First-principles data

- Zr4SiGe3Te2Se2 in Fmm2: DFT (r2SCAN) average distance between Ge and its 8 nearest neighbours 2.732 angstrom
- Co6Zn3SiGe2 in Cmmm: DFT (r2SCAN) average distance between Ge and its 8 nearest neighbours 2.393 angstrom